Relaxed structures from a DFT study of the reaction Ga-N-H* + SiH2I2 → Ga-N-SiH2I* + HI (next cycle's ligand exchange; following N-H* + GaMe3 → N-GaMe2* + CH4 and then N-GaMe2* + NH3 → N-GaMe(NH2)* + CH4 and then N-GaMe(NH2)* + NH3 → N-Ga(NH2)2* + CH4; the grafted Ga is bonded to one N and one NH2 of the surface) on β-Si3N4(0001) with 6.0 NH2 and 6.0 NH per nm²

They can include metastable forms, forms that only their symmetry keeps from distorting, and reference structures, such as a clean host or a free molecule. Many lattices were held, and may come from another functional. Learned potentials proposed many of the starting structures, and made any amorphous part.

A slab (1 Ga, 50 H, 2 I, 71 N and 46 Si atoms), relaxed in r2SCAN+rVV10 with the first 60 atoms held:
170
Lattice="13.1581 0 0 -6.5791 11.3953 0 0 0 25" pbc="T T F"
H 10.907 0.976 6
H 6.859 1.361 6
H 1.971 1.461 6
H 4.328 4.775 6
H 0.28 5.159 6
H 8.55 5.26 6
H -2.251 8.573 6
H 6.859 8.958 6
H 1.971 9.058 6
H 4.546 1.866 6.36
H -0.657 2.727 6.36
H 9.268 3.005 6.359
H -2.033 5.664 6.36
H 5.922 6.525 6.36
H 2.69 6.803 6.359
H 4.546 9.463 6.36
H -0.657 10.323 6.36
H -3.89 10.602 6.359
N 8.772 0 7.197
Si 10.487 0.212 7.197
Si 7.731 1.378 7.197
Si 1.52 2.207 7.197
N -0.203 2.392 7.197
N 4.609 2.426 7.197
N 8.752 2.779 7.197
N 2.193 3.798 7.197
Si 3.908 4.011 7.197
Si 1.152 5.177 7.197
Si 8.099 6.006 7.197
N -1.97 6.225 7.197
N 6.376 6.19 7.197
N 2.173 6.577 7.197
N -4.386 7.597 7.197
Si -2.672 7.809 7.197
Si 7.731 8.975 7.197
Si 1.52 9.804 7.197
N -0.203 9.989 7.197
N 4.609 10.023 7.197
N -4.406 10.375 7.197
N 4.386 0 8.649
N 10.985 1.02 8.649
N 1.97 1.372 8.649
N 6.782 1.406 8.649
Si 5.059 1.591 8.649
Si -1.152 2.42 8.649
Si 9.251 3.586 8.649
N -2.193 3.798 8.649
N 4.406 4.818 8.649
N 0.203 5.205 8.649
N 8.549 5.171 8.649
Si -1.52 5.39 8.649
Si 5.427 6.218 8.649
Si 2.672 7.384 8.649
N 4.386 7.597 8.649
N -2.173 8.617 8.649
N 1.97 8.969 8.649
N 6.782 9.003 8.649
Si 5.059 9.188 8.649
Si -1.152 10.017 8.649
Si -3.908 11.183 8.649
Si 10.492 0.199 10.085
Si 7.741 1.39 10.1
Si 1.507 2.207 10.099
N -0.217 2.402 10.09
N 4.614 2.41 10.089
N 8.759 2.796 10.103
N 2.191 3.797 10.127
Si 3.913 3.998 10.104
Si 1.156 5.189 10.101
Si 8.084 6.008 10.109
N -1.964 6.216 10.091
N 6.357 6.189 10.102
N 2.182 6.588 10.094
N -4.388 7.6 10.128
Si -2.668 7.8 10.103
Si 7.733 8.985 10.102
Si 1.508 9.802 10.098
N -0.215 9.973 10.098
N 4.616 10.011 10.102
N -4.401 10.385 10.09
N 2.195 11.392 10.122
N 10.979 1.03 11.525
N 1.939 1.36 11.549
N 6.797 1.396 11.545
Si 5.082 1.56 11.532
Si -1.172 2.434 11.536
Si -3.899 11.193 11.543
Si 9.233 3.619 11.567
N -2.2 3.815 11.644
N 4.4 4.794 11.567
N 0.211 5.234 11.555
N 8.529 5.195 11.57
Si -1.511 5.401 11.558
Si 5.417 6.199 11.572
Si 2.679 7.394 11.55
N 4.389 7.597 11.648
N -2.165 8.588 11.564
N 1.969 8.97 11.552
N 6.788 9.019 11.563
Si 5.063 9.198 11.585
Si -1.147 9.982 11.569
N -2.18 11.37 11.631
Si 10.455 0.198 12.934
N -0.175 2.444 12.937
N 4.534 2.4 12.896
N 8.721 2.742 12.937
N -2.028 6.251 12.948
N 2.191 6.524 12.947
N -4.38 10.327 12.93
Si 7.698 1.379 13.03
Si 1.531 2.202 13.008
Si 3.889 3.966 13.006
Si 1.147 5.164 13.014
N 6.392 6.2 12.963
Si -2.698 7.82 13.028
Si 7.742 8.975 12.997
Si 1.569 9.821 13
N -0.133 9.988 12.96
N 4.57 10.058 12.969
N 2.175 3.789 13.143
Si 8.077 6.005 13.051
N 8.773 0.021 13.151
N 8.75 7.6 13.169
H -0.433 3.231 13.546
H 4.149 1.772 13.601
H -2.456 5.609 13.617
H 2.984 6.4 13.576
H -3.6 10.234 13.586
H -0.45 10.699 13.628
H 9.154 3.037 13.808
H 5.914 6.623 13.788
H 11.983 1.512 14.131
N 11.084 1.058 14.385
N 6.694 1.256 14.417
N 2.087 1.385 14.415
N 0.138 5.072 14.406
N -2.284 8.742 14.424
N 2.203 9.009 14.44
H 1.914 0.398 14.523
H 5.998 1.986 14.502
N 4.302 4.707 14.492
N 8.655 5.245 14.475
H -0.558 5.791 14.549
H 1.931 8.028 14.474
N 6.807 9.193 14.494
H -1.313 8.971 14.582
Ga 4.563 9.133 14.643
H 5.269 4.917 14.701
H 7.035 10.124 14.84
H 10.459 1.742 14.866
H 8.303 4.38 14.868
H 11.223 0.329 15.141
H 8.877 5.87 15.24
H 4.049 6.726 15.204
N 4.83 7.368 15.17
H 7.118 8.539 15.212
H 7.253 1.246 15.273
H 2.013 1.883 15.291
H 3.855 4.271 15.289
H 0.599 4.822 15.271
H -2.754 8.485 15.283
H 1.844 9.469 15.274
H 5.225 7.385 16.109
N 4.542 10.337 16.169
H 3.617 10.505 16.559
H -6.269 11.351 16.701
I 9.183 2.45 16.833
Si 5.751 10.625 17.326
I 6.89 8.569 18.189
H 5.248 11.332 18.518

A slab (1 Ga, 50 H, 2 I, 71 N and 46 Si atoms), relaxed in r2SCAN+rVV10 with the first 60 atoms held:
170
Lattice="13.1581 0 0 -6.5791 11.3953 0 0 0 25" pbc="T T F"
H 10.907 0.976 6
H 6.859 1.361 6
H 1.971 1.461 6
H 4.328 4.775 6
H 0.28 5.159 6
H 8.55 5.26 6
H -2.251 8.573 6
H 6.859 8.958 6
H 1.971 9.058 6
H 4.546 1.866 6.36
H -0.657 2.727 6.36
H 9.268 3.005 6.359
H -2.033 5.664 6.36
H 5.922 6.525 6.36
H 2.69 6.803 6.359
H 4.546 9.463 6.36
H -0.657 10.323 6.36
H -3.89 10.602 6.359
N 8.772 0 7.197
Si 10.487 0.212 7.197
Si 7.731 1.378 7.197
Si 1.52 2.207 7.197
N -0.203 2.392 7.197
N 4.609 2.426 7.197
N 8.752 2.779 7.197
N 2.193 3.798 7.197
Si 3.908 4.011 7.197
Si 1.152 5.177 7.197
Si 8.099 6.006 7.197
N -1.97 6.225 7.197
N 6.376 6.19 7.197
N 2.173 6.577 7.197
N -4.386 7.597 7.197
Si -2.672 7.809 7.197
Si 7.731 8.975 7.197
Si 1.52 9.804 7.197
N -0.203 9.989 7.197
N 4.609 10.023 7.197
N -4.406 10.375 7.197
N 4.386 0 8.649
N 10.985 1.02 8.649
N 1.97 1.372 8.649
N 6.782 1.406 8.649
Si 5.059 1.591 8.649
Si -1.152 2.42 8.649
Si 9.251 3.586 8.649
N -2.193 3.798 8.649
N 4.406 4.818 8.649
N 0.203 5.205 8.649
N 8.549 5.171 8.649
Si -1.52 5.39 8.649
Si 5.427 6.218 8.649
Si 2.672 7.384 8.649
N 4.386 7.597 8.649
N -2.173 8.617 8.649
N 1.97 8.969 8.649
N 6.782 9.003 8.649
Si 5.059 9.188 8.649
Si -1.152 10.017 8.649
Si -3.908 11.183 8.649
Si 10.495 0.197 10.095
Si 7.742 1.387 10.102
Si 1.505 2.207 10.099
N -0.219 2.4 10.091
N 4.622 2.411 10.093
N 8.756 2.797 10.099
N 2.193 3.797 10.128
Si 3.916 3.995 10.103
Si 1.157 5.185 10.099
Si 8.084 6.014 10.104
N -1.966 6.215 10.092
N 6.357 6.193 10.102
N 2.184 6.584 10.088
N -4.391 7.605 10.132
Si -2.669 7.801 10.105
Si 7.73 8.992 10.109
Si 1.508 9.804 10.09
N -0.215 9.974 10.096
N 4.619 10.007 10.108
N -4.398 10.386 10.089
N 2.196 11.391 10.122
N 10.981 1.017 11.536
N 1.951 1.363 11.545
Si 5.095 1.565 11.54
Si -1.173 2.421 11.544
Si 2.68 7.39 11.539
N 1.965 8.966 11.537
Si -3.89 11.198 11.538
N 6.808 1.394 11.552
Si 9.234 3.621 11.553
N -2.201 3.811 11.646
N 4.407 4.795 11.563
N 0.211 5.23 11.552
N 8.531 5.202 11.567
Si -1.511 5.396 11.556
Si 5.415 6.204 11.568
N -2.167 8.589 11.566
N 6.792 9.032 11.575
Si 5.066 9.208 11.6
Si -1.15 9.984 11.564
N -2.172 11.377 11.628
N 4.389 7.602 11.66
N -0.154 2.445 12.919
N 4.56 2.412 12.909
N 8.703 2.757 12.922
N -2.03 6.255 12.942
N 2.211 6.493 12.928
N -4.36 10.329 12.92
Si 10.483 0.234 13.001
Si 7.707 1.378 13.046
Si 1.539 2.193 13.007
Si 3.898 3.971 13.006
Si 1.15 5.144 13.005
Si 8.084 6.022 13.036
N 6.395 6.211 12.963
Si -2.691 7.829 13.04
Si 7.741 8.997 13.022
Si 1.564 9.832 12.973
N -0.133 9.983 12.95
N 4.549 10.054 12.992
N 2.188 3.779 13.149
N 8.777 0.019 13.175
N 8.751 7.608 13.198
H 3.015 6.339 13.543
H 4.18 1.782 13.615
H -0.449 3.178 13.571
H -2.391 5.611 13.644
H -3.593 10.265 13.592
H -0.489 10.626 13.659
H 9.143 3.107 13.763
H 5.933 6.681 13.758
H 1.911 7.902 14.181
H 11.97 1.454 14.286
N 2.159 8.886 14.35
N 11.042 1.059 14.435
N 2.094 1.375 14.416
N 0.149 5.091 14.411
N -2.271 8.729 14.443
H 1.891 0.395 14.543
N 6.77 1.339 14.459
N 4.294 4.764 14.469
N 8.602 5.186 14.47
N 6.8 9.207 14.486
H 6.033 2 14.643
H -0.49 5.862 14.556
Ga 4.218 9.066 14.585
H 5.235 5.061 14.674
H -1.312 8.936 14.684
H 6.751 10.194 14.728
H 10.439 1.801 14.771
H 8.025 4.407 14.767
H 1.679 9.186 15.22
H 7.025 0.776 15.265
H 2.039 1.888 15.285
H 3.839 4.381 15.287
H 0.644 4.872 15.267
H 8.744 5.808 15.257
N 4.78 7.44 15.299
H -2.808 8.526 15.276
H 7.225 8.733 15.277
H 4.03 6.841 15.627
H 4.369 11.279 15.733
H 5.399 7.608 16.087
N 3.973 10.386 16.135
H 2.948 10.563 16.15
I 0.645 10.209 17.235
Si 4.317 9.995 17.817
H 3.852 8.638 18.14
I 6.777 9.992 18.066
H 3.824 11.037 18.729

A slab (1 Ga, 50 H, 2 I, 71 N and 46 Si atoms), relaxed in r2SCAN+rVV10 with the first 60 atoms held:
170
Lattice="13.1581 0 0 -6.5791 11.3953 0 0 0 25" pbc="T T F"
H 10.907 0.976 6
H 6.859 1.361 6
H 1.971 1.461 6
H 4.328 4.775 6
H 0.28 5.159 6
H 8.55 5.26 6
H -2.251 8.573 6
H 6.859 8.958 6
H 1.971 9.058 6
H 4.546 1.866 6.36
H -0.657 2.727 6.36
H 9.268 3.005 6.359
H -2.033 5.664 6.36
H 5.922 6.525 6.36
H 2.69 6.803 6.359
H 4.546 9.463 6.36
H -0.657 10.323 6.36
H -3.89 10.602 6.359
N 8.772 0 7.197
Si 10.487 0.212 7.197
Si 7.731 1.378 7.197
Si 1.52 2.207 7.197
N -0.203 2.392 7.197
N 4.609 2.426 7.197
N 8.752 2.779 7.197
N 2.193 3.798 7.197
Si 3.908 4.011 7.197
Si 1.152 5.177 7.197
Si 8.099 6.006 7.197
N -1.97 6.225 7.197
N 6.376 6.19 7.197
N 2.173 6.577 7.197
N -4.386 7.597 7.197
Si -2.672 7.809 7.197
Si 7.731 8.975 7.197
Si 1.52 9.804 7.197
N -0.203 9.989 7.197
N 4.609 10.023 7.197
N -4.406 10.375 7.197
N 4.386 0 8.649
N 10.985 1.02 8.649
N 1.97 1.372 8.649
N 6.782 1.406 8.649
Si 5.059 1.591 8.649
Si -1.152 2.42 8.649
Si 9.251 3.586 8.649
N -2.193 3.798 8.649
N 4.406 4.818 8.649
N 0.203 5.205 8.649
N 8.549 5.171 8.649
Si -1.52 5.39 8.649
Si 5.427 6.218 8.649
Si 2.672 7.384 8.649
N 4.386 7.597 8.649
N -2.173 8.617 8.649
N 1.97 8.969 8.649
N 6.782 9.003 8.649
Si 5.059 9.188 8.649
Si -1.152 10.017 8.649
Si -3.908 11.183 8.649
Si 10.496 0.197 10.096
Si 7.742 1.388 10.102
Si 1.504 2.207 10.099
N -0.219 2.4 10.091
N 4.622 2.411 10.092
N 8.757 2.797 10.098
N 2.193 3.797 10.127
Si 3.916 3.996 10.103
Si 1.157 5.185 10.099
Si 8.084 6.014 10.104
N -1.966 6.215 10.093
N 6.357 6.193 10.102
N 2.184 6.584 10.088
N -4.391 7.605 10.132
Si -2.669 7.801 10.105
Si 7.73 8.992 10.108
Si 1.508 9.804 10.091
N -0.215 9.974 10.096
N 4.618 10.007 10.107
N -4.397 10.386 10.088
N 2.196 11.392 10.123
N 10.982 1.017 11.538
N 1.951 1.363 11.544
Si 5.094 1.565 11.54
Si -1.173 2.421 11.545
Si 2.68 7.39 11.539
N 1.965 8.965 11.538
Si -3.889 11.198 11.537
N 6.808 1.396 11.552
Si 9.234 3.622 11.553
N -2.201 3.811 11.647
N 4.406 4.795 11.563
N 0.211 5.23 11.553
N 8.531 5.202 11.566
Si -1.511 5.397 11.557
Si 5.415 6.203 11.568
N -2.168 8.589 11.567
N 6.791 9.031 11.574
Si 5.065 9.207 11.599
Si -1.15 9.984 11.564
N -2.172 11.378 11.627
N 4.389 7.601 11.66
N -0.155 2.444 12.921
N 4.561 2.412 12.909
N 8.703 2.757 12.921
N -2.029 6.257 12.944
N 2.21 6.494 12.929
N -0.133 9.985 12.95
N -4.36 10.329 12.919
Si 10.483 0.234 13.003
Si 7.707 1.378 13.045
Si 1.539 2.192 13.007
Si 3.898 3.97 13.006
Si 1.151 5.144 13.006
Si 8.084 6.021 13.036
N 6.395 6.21 12.963
Si -2.692 7.83 13.041
Si 7.74 8.998 13.02
Si 1.565 9.833 12.973
N 4.547 10.053 12.99
N 2.187 3.778 13.148
N 8.777 0.019 13.176
N 8.75 7.608 13.2
H 3.014 6.341 13.545
H 4.183 1.782 13.616
H -0.446 3.184 13.567
H -2.391 5.613 13.645
H -3.594 10.266 13.592
H -0.486 10.635 13.655
H 9.169 3.086 13.757
H 5.933 6.679 13.758
H 1.909 7.905 14.191
H 11.946 1.491 14.29
N 11.035 1.058 14.439
N 2.095 1.373 14.415
N 0.152 5.086 14.413
N -2.272 8.734 14.442
N 2.16 8.889 14.353
H 1.891 0.394 14.542
N 6.767 1.335 14.458
N 4.294 4.761 14.47
N 8.609 5.186 14.468
N 6.794 9.216 14.481
H 6.036 2.001 14.646
H -0.484 5.857 14.569
Ga 4.225 9.063 14.581
H 5.236 5.054 14.674
H -1.311 8.948 14.673
H 6.734 10.206 14.703
H 10.404 1.76 14.809
H 8.045 4.395 14.759
H 1.685 9.196 15.223
H 7.034 0.781 15.266
H 2.043 1.886 15.284
H 3.844 4.37 15.288
H 0.644 4.848 15.265
H 8.74 5.806 15.259
N 4.782 7.435 15.29
H -2.799 8.528 15.28
H 7.226 8.762 15.28
H 4.036 6.829 15.614
H 4.408 11.261 15.757
H 5.406 7.596 16.076
N 3.996 10.372 16.143
H 2.974 10.568 16.157
I 0.678 10.239 17.252
Si 4.322 9.943 17.821
H 3.81 8.599 18.122
I 6.781 9.843 18.076
H 3.871 10.991 18.749

A slab (1 Ga, 50 H, 2 I, 71 N and 46 Si atoms), relaxed in r2SCAN+rVV10 with the first 60 atoms held:
170
Lattice="13.1581 0 0 -6.5791 11.3953 0 0 0 25" pbc="T T F"
H 10.907 0.976 6
H 6.859 1.361 6
H 1.971 1.461 6
H 4.328 4.775 6
H 0.28 5.159 6
H 8.55 5.26 6
H -2.251 8.573 6
H 6.859 8.958 6
H 1.971 9.058 6
H 4.546 1.866 6.36
H -0.657 2.727 6.36
H 9.268 3.005 6.359
H -2.033 5.664 6.36
H 5.922 6.525 6.36
H 2.69 6.803 6.359
H 4.546 9.463 6.36
H -0.657 10.323 6.36
H -3.89 10.602 6.359
N 8.772 0 7.197
Si 10.487 0.212 7.197
Si 7.731 1.378 7.197
Si 1.52 2.207 7.197
N -0.203 2.392 7.197
N 4.609 2.426 7.197
N 8.752 2.779 7.197
N 2.193 3.798 7.197
Si 3.908 4.011 7.197
Si 1.152 5.177 7.197
Si 8.099 6.006 7.197
N -1.97 6.225 7.197
N 6.376 6.19 7.197
N 2.173 6.577 7.197
N -4.386 7.597 7.197
Si -2.672 7.809 7.197
Si 7.731 8.975 7.197
Si 1.52 9.804 7.197
N -0.203 9.989 7.197
N 4.609 10.023 7.197
N -4.406 10.375 7.197
N 4.386 0 8.649
N 10.985 1.02 8.649
N 1.97 1.372 8.649
N 6.782 1.406 8.649
Si 5.059 1.591 8.649
Si -1.152 2.42 8.649
Si 9.251 3.586 8.649
N -2.193 3.798 8.649
N 4.406 4.818 8.649
N 0.203 5.205 8.649
N 8.549 5.171 8.649
Si -1.52 5.39 8.649
Si 5.427 6.218 8.649
Si 2.672 7.384 8.649
N 4.386 7.597 8.649
N -2.173 8.617 8.649
N 1.97 8.969 8.649
N 6.782 9.003 8.649
Si 5.059 9.188 8.649
Si -1.152 10.017 8.649
Si -3.908 11.183 8.649
Si 10.493 0.201 10.095
Si 7.742 1.387 10.097
Si 1.504 2.205 10.101
N -0.22 2.399 10.094
N 4.615 2.41 10.09
N 8.755 2.797 10.095
N 2.191 3.796 10.128
Si 3.912 3.998 10.104
Si 1.156 5.187 10.102
Si 8.084 6.013 10.103
N -1.964 6.213 10.094
N 6.356 6.192 10.102
N 2.184 6.587 10.094
N -4.388 7.603 10.13
Si -2.666 7.799 10.105
Si 7.733 8.988 10.103
Si 1.51 9.803 10.094
N -0.214 9.971 10.098
N 4.618 10.012 10.101
N -4.396 10.384 10.089
N 2.194 11.392 10.118
N 10.971 1.027 11.534
N 1.95 1.359 11.548
N 6.799 1.402 11.542
Si 5.085 1.561 11.533
Si -1.173 2.418 11.549
Si 9.233 3.621 11.548
Si 2.68 7.392 11.549
N 1.972 8.969 11.546
Si -3.892 11.192 11.541
N 4.401 4.797 11.567
N 0.212 5.231 11.557
N 8.533 5.199 11.561
Si -1.511 5.394 11.56
Si 5.416 6.204 11.571
N -2.164 8.583 11.569
N 6.792 9.021 11.565
Si 5.067 9.213 11.586
Si -1.143 9.977 11.57
N -2.172 11.368 11.633
N 10.956 3.809 11.652
N 4.391 7.606 11.661
N -0.166 2.422 12.934
N 4.554 2.405 12.902
N 8.691 2.765 12.921
N -2.029 6.248 12.949
N 2.197 6.514 12.945
N -4.366 10.318 12.923
Si 10.475 0.247 13.001
Si 7.702 1.379 13.021
Si 1.531 2.192 13.01
Si 3.892 3.964 13.005
Si 1.149 5.153 13.013
Si 8.081 6.007 13.036
N 6.395 6.201 12.962
Si -2.694 7.818 13.036
Si 7.743 8.976 13.006
Si 1.582 9.833 12.985
N -0.124 9.973 12.963
N 4.572 10.083 12.966
N 8.77 0.029 13.146
N 2.18 3.781 13.147
N 8.751 7.595 13.191
H 4.178 1.777 13.611
H -0.457 3.161 13.58
H -2.432 5.606 13.632
H 2.996 6.378 13.567
H -3.591 10.236 13.585
H -0.46 10.666 13.637
H 9.298 2.96 13.707
H 5.915 6.641 13.774
N 6.729 1.285 14.427
N 2.104 1.377 14.415
H 11.81 1.557 14.446
N 0.145 5.079 14.416
H 1.955 8.018 14.425
N -2.275 8.731 14.435
N 2.24 8.999 14.414
H 1.931 0.39 14.528
N 10.92 1.072 14.46
N 4.301 4.707 14.493
N 8.633 5.186 14.461
N 6.788 9.22 14.472
H 6.053 2.008 14.624
H -0.52 5.829 14.553
H -1.303 8.943 14.615
Ga 4.425 9.082 14.563
H 8.151 4.328 14.7
H 5.257 4.962 14.696
H 6.878 10.211 14.688
H 10.213 1.627 14.922
N 4.798 7.371 15.165
H 7.164 0.919 15.268
H 2.041 1.879 15.29
H 3.858 4.281 15.296
H 0.636 4.866 15.275
H 8.664 5.79 15.275
H 4.027 6.733 15.315
H -2.764 8.488 15.287
H 7.148 8.707 15.277
H 1.879 9.45 15.266
H 4.192 11.181 15.925
H 5.321 7.423 16.039
N 4.569 10.274 16.24
H 5.577 10.409 16.325
I 1.543 10.806 17.472
H 3.409 8.324 17.838
Si 4.011 9.659 17.823
I 6.526 8.585 18.231
H 4.205 10.493 19.01

A slab (1 Ga, 50 H, 2 I, 71 N and 46 Si atoms), relaxed in r2SCAN+rVV10 with the first 60 atoms held:
170
Lattice="13.1581 0 0 -6.5791 11.3953 0 0 0 25" pbc="T T F"
H 10.907 0.976 6
H 6.859 1.361 6
H 1.971 1.461 6
H 4.328 4.775 6
H 0.28 5.159 6
H 8.55 5.26 6
H -2.251 8.573 6
H 6.859 8.958 6
H 1.971 9.058 6
H 4.546 1.866 6.36
H -0.657 2.727 6.36
H 9.268 3.005 6.359
H -2.033 5.664 6.36
H 5.922 6.525 6.36
H 2.69 6.803 6.359
H 4.546 9.463 6.36
H -0.657 10.323 6.36
H -3.89 10.602 6.359
N 8.772 0 7.197
Si 10.487 0.212 7.197
Si 7.731 1.378 7.197
Si 1.52 2.207 7.197
N -0.203 2.392 7.197
N 4.609 2.426 7.197
N 8.752 2.779 7.197
N 2.193 3.798 7.197
Si 3.908 4.011 7.197
Si 1.152 5.177 7.197
Si 8.099 6.006 7.197
N -1.97 6.225 7.197
N 6.376 6.19 7.197
N 2.173 6.577 7.197
N -4.386 7.597 7.197
Si -2.672 7.809 7.197
Si 7.731 8.975 7.197
Si 1.52 9.804 7.197
N -0.203 9.989 7.197
N 4.609 10.023 7.197
N -4.406 10.375 7.197
N 4.386 0 8.649
N 10.985 1.02 8.649
N 1.97 1.372 8.649
N 6.782 1.406 8.649
Si 5.059 1.591 8.649
Si -1.152 2.42 8.649
Si 9.251 3.586 8.649
N -2.193 3.798 8.649
N 4.406 4.818 8.649
N 0.203 5.205 8.649
N 8.549 5.171 8.649
Si -1.52 5.39 8.649
Si 5.427 6.218 8.649
Si 2.672 7.384 8.649
N 4.386 7.597 8.649
N -2.173 8.617 8.649
N 1.97 8.969 8.649
N 6.782 9.003 8.649
Si 5.059 9.188 8.649
Si -1.152 10.017 8.649
Si -3.908 11.183 8.649
N 8.773 0 10.119
Si 10.495 0.197 10.095
Si 7.744 1.392 10.097
Si 1.505 2.209 10.099
N -0.216 2.399 10.089
N 4.615 2.412 10.09
N 8.755 2.799 10.095
N 2.193 3.799 10.129
Si 3.914 3.999 10.102
Si 1.157 5.188 10.101
Si 8.084 6.008 10.104
N -1.965 6.213 10.093
N 6.357 6.192 10.104
N 2.183 6.588 10.094
N -4.389 7.601 10.131
Si -2.668 7.798 10.102
Si 7.729 8.987 10.109
Si 1.51 9.807 10.094
N -0.215 9.978 10.094
N 4.616 10.005 10.105
N -4.4 10.386 10.092
N 10.98 1.018 11.529
N 1.957 1.37 11.548
N 6.797 1.416 11.545
Si 5.081 1.567 11.536
Si -1.17 2.414 11.545
N 1.965 8.973 11.545
Si -3.898 11.198 11.543
Si 9.24 3.609 11.559
N 10.96 3.804 11.643
N 4.408 4.797 11.564
N 0.212 5.227 11.554
N 8.527 5.185 11.561
Si -1.51 5.388 11.556
Si 5.416 6.209 11.57
Si 2.674 7.399 11.55
N -2.164 8.591 11.561
N 6.791 9.021 11.576
Si 5.06 9.207 11.601
Si -1.147 9.987 11.562
N -2.178 11.376 11.633
N 4.386 7.598 11.661
N -0.156 2.429 12.919
N 4.55 2.412 12.911
N 8.739 2.748 12.945
N -2.024 6.246 12.944
N 2.168 6.529 12.94
N -0.132 9.996 12.948
N -4.373 10.334 12.935
Si 10.497 0.234 12.999
Si 7.724 1.377 13.008
Si 1.533 2.207 13.006
Si 3.894 3.977 13
Si 1.14 5.158 13.014
Si 8.101 6.008 13.029
N 6.409 6.212 12.962
Si -2.69 7.817 13.021
Si 7.745 8.986 13.017
Si 1.574 9.835 12.987
N 4.552 10.054 12.979
N 8.781 0.024 13.148
N 2.187 3.796 13.161
N 8.758 7.6 13.177
H 4.146 1.784 13.605
H 9.518 2.65 13.604
H -0.494 3.109 13.601
H -2.451 5.61 13.62
H 2.926 6.469 13.615
H -3.592 10.246 13.588
H -0.46 10.698 13.617
H 5.974 6.66 13.779
N 10.888 1.221 14.359
N 6.719 1.274 14.415
N 2.1 1.386 14.417
N 0.144 5.085 14.422
N 8.673 5.188 14.438
N -2.258 8.735 14.42
N 2.17 9.011 14.43
H 1.892 0.401 14.499
H 11.866 1.439 14.494
H 6.05 2.022 14.545
N 4.351 4.744 14.474
H 1.838 8.055 14.525
N 6.829 9.185 14.507
H 8.39 4.223 14.557
H 5.34 4.873 14.649
H -0.54 5.817 14.555
H -1.279 8.949 14.555
Ga 4.459 9.181 14.67
H 4.236 6.637 15.034
H 7.064 10.063 14.956
H 10.477 0.849 15.21
H 6.933 8.427 15.173
H 7.266 1.138 15.258
H 1.965 1.878 15.29
H 3.904 4.323 15.28
H 0.629 4.862 15.281
H 8.587 5.712 15.299
N 4.795 7.438 15.31
H -2.7 8.434 15.279
H 1.941 9.546 15.265
N 4.256 10.306 16.207
H 4.768 7.466 16.326
H 5.024 10.954 16.357
H 4.231 9.728 17.045
H 1.481 11.036 17.186
I 9.183 2.663 17.409
Si 8.307 0.572 18.303
H 7.064 0.891 19.034
I 3.255 10.93 19.895
